Computed values

RPBE gives a single Al adatom on the Al-terminated (111) surface of C15-Al2Lu (ideal bulk truncation, energetically most favorable termination) (remark: not checked against measurements) an E_form^eff (T = 300 °C, vs. bulk crystal at exact stoichiometry) of 0.96 eV.
RPBE gives a native Ca interstitial (Ca_i) in rhombohedral CaSi2 (R-3m) (remark: not checked against measurements) a defect formation energy (effective), E_f^eff, for the on-stoichiometry crystal at 300 °C of 3.73 eV.
DFT-r2SCAN gives the Si vacancy on Pt-terminated I4/mmm Pt2Si(101) (ideal cut, lowest-energy termination) (remark: not checked against measurements; this ideal face wouldn't be stable in equilibrium) an E_form^eff (T = 300 °C, vs. bulk crystal at exact stoichiometry) of 1.84 eV.
DFT-r2SCAN predicts that the Al vacancy on Al/Au-terminated fluorite AuAl2(110) (unreconstructed) (remark: not checked against measurements; this ideal face wouldn't be stable in equilibrium) has an E_form^eff (T = 300 °C, vs. bulk crystal at exact stoichiometry) of 0.62 eV.
RPBE gives the Al adatom on the Al4Ca(101) surface terminated by Al atoms (bulk space group I4/mmm) (ideal bulk truncation, energetically most favorable termination) (remark: not checked against measurements; this ideal face wouldn't be stable in equilibrium) an E_form^eff (T = 300 °C, vs. bulk crystal at exact stoichiometry) of -0.16 eV.
DFT-PBEsol gives complex of one Al atom on an Mo site and one Mo vacancy in cubic AlMo3 (Pm-3n) (remark: the same calculation in r2SCAN missed its lab check on diffusion in compounds) a defect formation energy (effective), E_f^eff, for the on-stoichiometry crystal at 300 °C of 3.87 eV.
DFT-PBEsol gives the Ta adatom on Al/Ta-terminated D022 Al3Ta(112) (ideal cut) (remark: not checked against measurements; its lowest form is Ta on Al's site plus Al adatom) an E_form^eff (T = 300 °C, vs. bulk crystal at exact stoichiometry) of 1.71 eV.
DFT-PBEsol gives a missing Al atom (v_Al) in orthorhombic AlHf (Cmcm) (remark: the same calculation in r2SCAN missed its lab check on diffusion in compounds) a defect formation energy (effective), E_f^eff, for the on-stoichiometry crystal at 300 °C of 2.23 eV.
RPBE gives the Pd vacancy on Pd-terminated Fe2P-type Pd2Si(10-11) (ideal cut, lowest-energy termination) (remark: not checked against measurements; the crystal distorts easily, so it may depend on the cell) an E_form^eff (T = 300 °C, vs. bulk crystal at exact stoichiometry) of 0.33 eV.
DFT-PBEsol gives the aluminum adatom on a (001)-oriented, Al/Zr-terminated surface of CrB-structure ZrAl (unreconstructed) (remark: not checked against measurements; uses lower magnetic states in which it wasn't relaxed; this ideal face wouldn't be stable in equilibrium) an E_form^eff (T = 300 °C, vs. bulk crystal at exact stoichiometry) of -0.19 eV.
DFT-PBEsol predicts that the Zr adatom on Al-terminated D023 Al3Zr(103) (ideal cut, lowest-energy termination) (remark: not checked against measurements; its lowest form is Zr on Al's site plus Al adatom; a lower form of the defect may exist; uses lower magnetic states in which it wasn't relaxed; this ideal face wouldn't be stable in equilibrium) has an E_form^eff (T = 300 °C, vs. bulk crystal at exact stoichiometry) of 1.03 eV.
DFT-PBEsol gives the Si adatom on Mo/Si-terminated A15 Mo3Si(211) (ideal bulk truncation, energetically most favorable termination) (remark: not checked against measurements; this ideal face wouldn't be stable in equilibrium) an E_form^eff (T = 300 °C, vs. bulk crystal at exact stoichiometry) of -0.41 eV.